Simulation summary

A 2D form of SbNbC₂ (uniaxial strain εyy = +1.2%, y in-plane and ⊥ shortest lattice vector) was studied in GLLB-SC, where its electron effective mass m* equals 0.27 m_e.
Within LDA, Al₃B₅N₈ (Pmm2) is found to have an electron effective mass m* of 0.65 m_e.
ordered ZnS₀.₅Se₀.₅ (P3m1) (+0.8% isotropic strain within the (0001) plane) was studied in LAK, where its electron effective mass m* equals 0.19 m_e.
Within PBE, ordered AlAs₀.₇₅Sb₀.₂₅ (Cm) (ε_biax = +1% in the (010) plane, all other strains zero) is found to have an electron effective mass m* of 0.10 m_e.
Within PBEsol, Hf₃SnO₈ (Cmmm) is found to have an electron effective mass m* of 0.66 m_e.
Within MS2, a 2D form of ordered ZrSe₁.₅S₀.₅ is found to have an electron effective mass m* of 0.42 m_e.
Within r2SCAN, HgZn₄Se₄Te (Imm2) (+2.4% isotropic strain within the (001) plane) is found to have an electron effective mass m* of 0.08 m_e.
buetschliite (K₂CaC₂O₆) (-1.5% isotropic strain within the (0001) plane) was studied in r2SCAN, where its electron effective mass m* equals 0.79 m_e.
Li₈GeO₆ (R3̄) was studied in GLLB-SC, where its electron effective mass m* equals 0.72 m_e.
ordered W₀.₂₅Mo₀.₇₅S₂ (Imm2) (-1% isotropic strain within the (010) plane) was studied in PBE+D3(BJ) (remark: doubtful), where its electron effective mass m* equals 0.53 m_e.
ordered Sn₀.₇₅Ge₀.₂₅O₂ (P2) (uniaxial [010] strain of +2%) was studied in PBEsol, where its electron effective mass m* equals 0.17 m_e.
Within PBE+D3(BJ), In3GaSe3S (P3m1) (+1.5% biaxial strain in the (0001) plane, other dimensions held) (remark: doubtful: the gap is so narrow that the bands may be inverted) is found to have an electron effective mass m* of 0.07 m_e.